First-principles data

bare hexagonal La2O3(0001), Hf atom (bonded to 4 Cl, and to O of the surface) of intact adsorbed HfCl4, coverage 0.83 per nm² | PBEsol ΔSCF on r²SCAN+rVV10 geometries (remark: its lab check passed, but had no case like this; its calibration, in a metal, may not carry over; a little less sure, as it converged slowly; less sure for a transition metal in a compound) | Hf 4f7/2 core-level binding energy (CLBE, from the surface's pre-adsorption vacuum level, aligned to one measured peak) 21.21 eV
La-for-Ni substitution in amorphous Ni$_{50}$Zr$_{50}$, average over sites | DFT (r2SCAN) (remark: not checked against measurements; a learned potential made the glass; some hops differ from the host atom's; only 2 sites gave a value; sites were chosen for an easy hop of the host's atom) | attractive interaction energy with a neighbouring Ni vacancy (negative if repulsive) 0.99 eV
Si-I, gold–lithium complex (Au$_\text{Si}$–Li$_\text{i}$), charge -1, spin 1/2, about C1 symmetry, nucleus: Si with 3 Si at 2.34 to 2.37 Å, 1 Au at 2.44 Å and 1 Li at 2.71 Å, with the most spin | hybrid DFT (HSE06) | site spin magnetisation (Voronoi-cell integration) 0.251 electrons | s-projected spin magnetization within the atom's PAW sphere 0.021 electrons | local p-channel spin population (PAW-sphere projection) 0.095 electrons
amorphous Ta3N5, reaction Ta-N + HCl → Ta-Cl + H-N of one molecule with one Ta-N bond, at one 2.12 Å bond picked as typical, with the attacked Ta bonded to 6 N, and the leaving N to 4 Ta at angles of 88°, 99° and 171° to the bond, before the molecule comes | r²SCAN+rVV10 (remark: a learned potential made the glass) | net atomic charge on the attacked Ta (Bader) 2.62 e | q$_{Bader}$(leaving N) -1.54 e
clean β-Ga$_{2}$O$_{3}$(010), ordered monolayer of the thiol C12H26S (R-SH → RS* + H*, R = dodecyl, H* on a surface anion), 4.37 molecules per square nanometre, with 3 in the computational cell | rev-vdW-DF2 (remark: this kind of calculation missed its lab check; such tilts were far too large; includes a rearrangement of the surface) | avg. tail tilt vs. surface normal 38.7 deg
the reaction Ni(CH2CHCH2)2* → Ni(CH2CHCH2)(CH2CHCH)* + H* on Ni/Si-terminated NiSi(111) precovered with 7.8 Ni per nm², 1.16 nm² cell | optB88-vdW//rev-vdW-DF2 (remark: the same calculation in rev-vdW-DF2 missed its lab check on clean surfaces' barriers; an adsorbed state may be short-lived; the barrier may be far too high, as the path may not begin at the reactant's lowest pose; a lower path, on which other bonds change too, may exist) | activation barrier relative to the adsorbed reactant 1.19 eV
Ru(0001) (clean surface), C atom (bonded to H and 2 C, and to Ru of the surface; one of 2 alike) of intact adsorbed pyridine, surface concentration Γ = 0.99 nm⁻² | r²SCAN ΔSCF on r²SCAN+rVV10 geometries (remark: not checked against measurements) | core-level C 1s binding-energy shift (relative to C bonded to H and 2 C in gaseous pyridine, the lower in binding energy of 2 such, after adding the adsorbate-free surface's work function) -1.41 eV | initial-state part of the C 1s shift (relative to C bonded to H and 2 C in gaseous pyridine, the lower in binding energy of 2 such, after adding the adsorbate-free surface's work function) 1.48 eV | final-state (screening) part of the C 1s shift (relative to C bonded to H and 2 C in gaseous pyridine, the lower in binding energy of 2 such, after adding the adsorbate-free surface's work function) -2.89 eV
(001)-(2×1) surface of Ge, clean away from the reaction site, reaction Si2H5* → SiH(SiH3)* + H* (decomposition of an adsorbed fragment; the group's H moves to a surface Ge atom that is bonded to its site, and its Si atom bonds to a surface Ge atom that is bonded to its site) at neighbouring atoms of two dimers in one row (Ge-Si2H5 and Ge-H), 2.56 nm² surface cell | r²SCAN+rVV10 (remark: a state with two lone dangling bonds may have a lower, spin-polarized form) | zero-point vibrational energy (ZPVE) correction to the reaction energy 0.00 eV
zinc blende GaAs, boron–vacancy complex (BGa–VAs), charge 0, spin 1/2, about Cs symmetry, nucleus: Ga with 4 As at 2.45 to 2.49 Å, 3.92 Å from the atom with the most spin, mean of 2 alike | DD-PBE0 on HSE06 geometries (remark: this charge is never the stable one; the isotropic part lacks core polarization) | Fermi contact term for ⁶⁹Ga 53.9 MHz | anisotropic part (A∥ − a$_{iso}$)/2 of the ⁶⁹Ga hyperfine interaction 1.18 MHz
amorphous SiOCN network in which 11% of the atoms are hydrogen (simulation cell Si$_{40}$O$_{40}$N$_{18}$C$_{10}$H$_{14}$), reaction Si-O + CH3OH → Si-OCH3 + H-O of one molecule with one Si-O bond, at a representative 1.64 Å bond without the molecule present, the attacked Si binds 2 O and 2 C and the leaving O binds 2 Si at 120° to the bond | r²SCAN+rVV10 (remark: the glass is a bond-switching model) | net atomic charge on the attacked Si (Bader) 2.98 e | q$_{Bader}$(leaving O) -1.63 e
wurtzite CdSe (P63mc), Au on Cd's site | DD-RSH-CAM (remark: this charge state isn't settled) | d$_{NN}$(Au–Se) at q = +2 2.43 Å | Au dopant offset from the lattice site at q = +2 1.11 Å | d$_{NN}$(Au–Se) at q = -1 2.61 Å | Au dopant offset from the lattice site at q = -1 0.06 Å
adsorbate-free Ge(001)-(2×1), reaction Pb (adatom) + Ge (top layer) → Pb (top layer) + Ge (adatom) (an adatom's exchange into the top layer), 2.56 nm² surface cell | HSE06-D3(BJ)//r²SCAN+rVV10 (remark: not checked against measurements) | forward activation energy 1.14 eV | reverse barrier height E$_{b}$,rev 0.91 eV
Mo(110) (clean), band of the C-C stretch of CH bonded to two C and Mo (mixed with the C-C stretch of CH bonded to two C and two Mo; bend of CH bonded to two C and two Mo; one mode per cell) at the reacting site after the step RuCp2 → Ru(C5H5)* + C5H5*, cell area 1.1 nm² | rev-vdW-DF2 (remark: not checked against measurements; the product may have lower forms) | infrared intensity per cell for polarization perpendicular to the surface 2.3 km/mol
Si0.5Ge0.5(100)-(2×1), with one Cl on each dimer atom, Si atom (in H8NSi3; bonded to 3 H and N; one of 2 alike) of reacted trisilylamine (split into ClH8NSi3 (with Cl from the slab, with no bond to the surface) and H (on Ge)), coverage 0.82 per nm² | r²SCAN+rVV10 (remark: one random arrangement of the alloy; other products may be lower) | d(Si–H) 1.48 Å | d(Si–N) 1.74 Å | vertical position with respect to the top non-H surface atom prior to adsorption 2.7 Å
rutile GeO$_{2}$ (No. 136), copper atom occupying a germanium lattice site (CuGe), charge +1, spin 2, about C2v symmetry, nucleus: Ge with 6 O at 1.82 to 1.98 Å, 2.94 Å from the atom with the most spin, mean of 2 alike | DD-PBE0 on HSE06 geometries (remark: the isotropic part lacks core polarization) | isotropic hyperfine coupling A$_{iso}$ of the ⁷³Ge nucleus 3.29 MHz | uniaxial part (A∥ − A$_{iso}$)/2 of the Ge-73 hyperfine tensor -0.09 MHz
reduced-density amorphous InGaZnO$_{4}$ (ρ = 5.24 g cm⁻³), In atom (neighbours O at 2.02, 2.11, 2.11 and 2.19 Å; nearest metal Ga at 3.12 Å; 1.82 Å from the defect) at an O vacancy with one H 4.1 Å away (charge 0; as H on metal; the missing O was bonded to 2 In and 1 Zn; the metals nearest to the vacant site are In at 1.8 Å, In at 1.9 Å, Zn at 2.2 Å, Zn at 2.5 Å and In at 3.5 Å) | HSE06 on r²SCAN geometries (remark: not checked against measurements; a learned potential made the glass; this method's Ga and In couplings were 30 to 70% too small in two measured radicals; the isotropic part lacks core polarization; this form is never the stable one in HSE06) | isotropic hyperfine constant A$_{iso}$ of ¹¹⁵In 605 MHz | ¹¹⁵In A-tensor principal value (smallest by absolute value) 557 MHz | principal ¹¹⁵In hyperfine coupling constant of intermediate magnitude 563 MHz | ¹¹⁵In A-tensor principal value (largest by absolute value) 696 MHz
wurtzite GaN (P63mc), P on N's site next to interstitial N, charge 0, spin 1/2, about Cs symmetry, nucleus: Ga with 4 N at 1.93 to 1.96 Å, 5.07 Å from the atom with the most spin, mean of 2 alike | DD-PBE0 on HSE06 geometries | ⁶⁹Ga quadrupolar coupling constant C$_{Q}$ -5.61 MHz | site spin magnetisation (Voronoi-cell integration) 0.004 electrons
4H-SiC(0001) with a monolayer of H (one on each outermost Si atom), etch step (*C)SiF3 + HF(g) → *CH + SiF4(g) (HF breaking the last Si-C back bond; once the site has reacted with 2 HF), 0.98 nm² surface cell | RPBE//r²SCAN+rVV10 (remark: r2SCAN+rVV10 missed its lab check on barriers; a higher saddle may lie on the way; may include the relief of strain in an etched pit; on the hexagonally stacked one of this polytype's two terraces; other bonds change too; the saddle covers only a later part of the step; the saddle covers only part of the step) | reverse barrier from the adsorbed products 4.59 eV
CuAu-type GaInAs$_{2}$, antimony atom occupying a gallium lattice site (SbGa), atomically ordered alloy, global-minimum geometry for each charge state q | hybrid DFT (HSE06) (remark: a charge isn't stable at this strain; not checked against measurements) | change in defect formation energy at +2% biaxial strain in the (001) plane for charge state +1, with the Fermi level at the VBM -216 meV
initially clean Al(111) with 4.8 O atoms added per nm², recoil ejection of Al from the surface, outward normal recoil of Al (8 Al-Al, 2 Al-O surface bonds, depth 0.70 Å below the top atom), cell area 0.83 nm², 0 K | r²SCAN molecular dynamics (remark: this method missed its lab check on differences between elements' cohesive energies; from the kinematics of one elastic head-on hit from behind, so not a sputtering threshold) | kinematic minimum of the He ion energy for producing the threshold recoil 14.6 eV | kinematic minimum of the Ne ion energy for producing the threshold recoil 6.72 eV | kinematic minimum of the Ar ion energy for producing the threshold recoil 6.83 eV | kinematic minimum of the Kr ion energy for producing the threshold recoil 8.93 eV | kinematic minimum of the Xe ion energy for producing the threshold recoil 11.6 eV | minimum incident electron energy to transfer the threshold recoil energy 75.3 keV
a-SiO$_{2}$, surface OH number density = 4.1 per nm², etch step (*O)2SiF2 + HF(g) + NH3(g) → (*O)SiF3 + *OH + NH3(g) (HF breaking the Si-O back bond, with NH3 as the proton's relay), initial Si site coordination: 2 F at 1.58/1.58 Å + 2 O at 1.59/1.61 Å, A$_{cell}$ = 1.45 nm² | rev-vdW-DF2//r²SCAN+rVV10 (remark: r2SCAN+rVV10 missed its lab check on barriers; a barrierless path may exist; a higher saddle may lie on the way; one patch of a glass that a learned potential made; one site of one small amorphous model; the product is barely a minimum; the reference surface relaxed to a lower form; the saddle covers only a later part of the step; the saddle covers only part of the step; the surface is metastable, as it has a lower form) | reverse barrier from the adsorbed products 0.03 eV
hydroxylated monoclinic HfO$_{2}$(-111) slab carrying 2.3 terminal OH groups, 2.3 bridging OH groups and 2.3 H$_{2}$O molecules per square nanometer of surface, Mg atom (in C5H5Mg; bonded to 5 C, and to 3 O of the surface) of the adsorbed product of the step O-H* + MgCp2 → O-Mg(C5H5)* + CpH, surface concentration Γ = 0.76 nm⁻² | r²SCAN ΔSCF on r²SCAN+rVV10 geometries (remark: its lab check passed, but had no case like this; its calibration, in a metal, may not carry over; the product may have lower forms) | Mg 2p3/2 core-level binding energy (CLBE, from the surface's pre-adsorption vacuum level, aligned to one measured peak) 54.96 eV
β-Si$_{3}$N$_{4}$ (0001) face with 6.0 F/nm² plus 6.0 NH/nm², one impact of a neutral 25 eV Ar atom, normal-incidence trajectory, lateral offset 0.15 Å from H (0.7 Å above top) and 0.52 Å from N (0.2 Å below top), T = 0 K | PBEsol molecular dynamics (remark: not checked against measurements; one trajectory, not a mean) | kinetic energy of the scattered Ar 2.18 eV | fraction of incident energy retained by the reflected Ar 8.7 %
α-Al$_{2}$O$_{3}$ (No. 167), calcium–silicon complex (CaAl–SiAl), charge -1, spin 1/2, about C1 symmetry, nucleus: Ca with 6 O at 2.06 to 2.29 Å, part of the defect, 3.1 Å from the atom with the most spin | PBEsol on HSE06 geometries (remark: this charge is never the stable one) | ⁴³Ca nuclear quadrupole coupling constant -4.21 MHz | site spin magnetisation (Voronoi-cell integration) 0.001 electrons